{"formula": "RbNa2ReO4", "sg": "I-4", "xc": "r2SCAN", "volume [Å³ per atom]": 16.7}